DFT results

Calculations on a C atom (in CH3AlCl; bonded to 3 H and Al) of the adsorbed product of the step O-H* + AlMe2Cl → O-AlMeCl* + CH4 on silanol-terminated SiO2 (α-cristobalite, (101) face) with 4.9 single ≡Si–OH sites per nm² (coverage = 0.61/nm2) with HSE06 ΔSCF on r2SCAN+rVV10 geometries (remark: not checked against measurements; the product may have lower forms) yield a C 1s XPS chemical shift vs. gas-phase Al(CH3)2Cl (its C bonded to 3 H and Al) of -0.63 eV.

With HSE06 ΔSCF on r2SCAN+rVV10 geometries, we obtain for a C atom (bonded to 2 H, O and C) of intact adsorbed BuOH on hydroxylated monoclinic HfO2(-111), with 2.3 terminal OH and 2.3 bridging OH per nm² (coverage 0.76 per nm²) (remark: not checked against measurements) a core-level C 1s binding-energy shift (relative to C bonded to 2 H, O and C in gaseous BuOH) of -0.24 eV.

Calculations on a C atom (in CO; bonded to O, and to N of the surface) of reacted CO (turned into CNO (with N from the slab, on Ta)) on clean, distorted cubic TaN(100) surface (coverage = 0.65/nm2) with PBEsol ΔSCF on r2SCAN+rVV10 geometries (remark: not checked against measurements; the thin slab distorts; the surface is metastable, as it has a lower form; includes a rearrangement of the slab; the slab is probably too thin, so it may be 0.4 eV off; other products may be lower) yield a C 1s BE shift (after adding the work function of the surface without adsorbates, reference: C attached to O in CO vapor) of -5.42 eV.

Calculations on a C atom (bonded to 3 C and N; C-C 1.52 to 1.53 Å, C-N 1.55 Å) of intact adsorbed SiH2(NHtBu)2 on bare CoSi2(111), ending in a Si-Co-Si trilayer (coverage 0.91 per nm²) with RPBE ΔSCF on r2SCAN+rVV10 geometries (remark: not checked against measurements; at best metastable, as a reacted form is lower) yield a core-level C 1s binding-energy shift (relative to C bonded to N and 3 C in gaseous SiH2(NHtBu)2, after adding the adsorbate-free surface's work function) of 0.02 eV.

With PBEsol ΔSCF on r2SCAN+rVV10 geometries, we obtain for a C atom (in C4H12NSi; bonded to 3 H and Si; C-Si 1.91 Å) of reacted SiMe3(NMe2) (split into C4H12NSi (on Mo) and CH3 (on Mo)) on uncovered (110) face of molybdenum (coverage = 0.89/nm2) (remark: not checked against measurements; other products may be lower) a C 1s core-level shift vs. C bound to 3 H and Si in gas-phase DMATMS after adding the work function of the adsorbate-free surface of -0.98 eV.

Calculations on a C atom (bonded to 3 H and C) of intact adsorbed SiMe3(OEt) on bare Ru(0001) (coverage 0.99 per nm²) with r2SCAN ΔSCF on r2SCAN+rVV10 geometries (remark: not checked against measurements; at best metastable, as a reacted form is lower) yield a core-level C 1s binding-energy shift (relative to C bonded to 3 H and C in gaseous SiMe3(OEt), after adding the adsorbate-free surface's work function) of -0.70 eV, an initial-state part of the C 1s shift (relative to C bonded to 3 H and C in gaseous SiMe3(OEt), after adding the adsorbate-free surface's work function) of 1.61 eV and a final-state (screening) part of the C 1s shift (relative to C bonded to 3 H and C in gaseous SiMe3(OEt), after adding the adsorbate-free surface's work function) of -2.31 eV.

Calculations on a C atom (bonded to H, N and 2 C; one of 2 alike) of intact adsorbed SiH3(NiPr2) on bare Si(100) p(2×2) surface with tilted dimers (coverage = 0.85/nm2) with HSE06 ΔSCF on r2SCAN+rVV10 geometries (remark: not checked against measurements; at best metastable, as a reacted form is lower) yield a core-level C 1s binding-energy shift (relative to C bonded to H, N and 2 C in gaseous SiH3(NiPr2)) of -0.26 eV.

With PBEsol ΔSCF on r2SCAN+rVV10 geometries, we obtain for a C atom (in C4H12NSi; bonded to 3 H and Si; one of 2 alike) of reacted SiMe2(NMe2)2 (split into C4H12NSi (on Al and O) and C2H6N (on Al)) on clean (0001)-oriented α-Al2O3 surface (coverage = 0.73/nm2) (remark: not checked against measurements; other products may be lower) a C 1s photoemission peak shift on the binding-energy scale, taking C coordinated to 3 H and one Si in vapor-phase SiMe2(NMe2)2 as zero of -0.55 eV.

With PBEsol ΔSCF on r2SCAN+rVV10 geometries, we obtain for a C atom (bonded to 3 H and O; C-O 1.40 Å) of intact adsorbed Ti(OMe)4 on bare RuAl(110) surface (coverage = 1.00/nm2) (remark: not checked against measurements) a core-level C 1s binding-energy shift (relative to C bonded to 3 H and O in gaseous Ti(OMe)4, after adding the adsorbate-free surface's work function) of -1.33 eV.

With HSE06 ΔSCF on r2SCAN+rVV10 geometries, we obtain for a C atom (in C2F3O2; bonded to 2 O and C) of the adsorbed product of the step OH* + CF3COOH → O2CCF3* + H2O on hydroxyl-terminated MgO(111) with 13.1 bridging OH groups per square nanometer (coverage = 1.09/nm2) (remark: not checked against measurements; the product may have lower forms; less sure, as electrons probably drifted into a level that the hole pulls down) a C 1s binding energy shift relative to C bonded to 2 O and C in gas-phase CF3COOH of -4.23 eV.

Calculations on a C atom (in C4H4S; bonded to H and C, and to 2 Rh of the surface) of reacted thiophene (rearranged) on uncovered (111) face of rhodium (coverage = 1.01/nm2) with RPBE ΔSCF on r2SCAN+rVV10 geometries (remark: not checked against measurements; other products may be lower) yield a core-level C 1s binding-energy shift (relative to C bonded to H, C and S in gaseous thiophene, after adding the adsorbate-free surface's work function) of -2.09 eV.

With r2SCAN ΔSCF on r2SCAN+rVV10 geometries, we obtain for a C atom (bonded to 3 H and C; one of 3 alike) of intact adsorbed AlEt3 on InGaZnO4 (amorphous, 6.9 surface OH per nm²) (coverage = 0.86/nm2) (remark: not checked against measurements; one small patch, and a learned potential made the glass; the surface is metastable, as it has a lower form; at best metastable, as a reacted form is lower) a C 1s XPS chemical shift vs. C bonded to 3 H and one C in gaseous triethylaluminium of -1.28 eV, an initial-state part of the C 1s shift (relative to C bonded to 3 H and C in gaseous AlEt3) of -0.20 eV and a final-state (screening) part of the C 1s shift (relative to C bonded to 3 H and C in gaseous AlEt3) of -1.08 eV.